Simulation summary

Formula & Space group & System & Method & Vacuum work function [eV] \\
\hline
ordered NiSb0.5As0.5 & P-6m2 & (11-20) surface plane, 7.5 Å thick film & PBEsol & 4.81 \\
CoNiGeSi & Pmc21 & (010) surface, 11.8 Å film & r2SCAN & 4.30 \\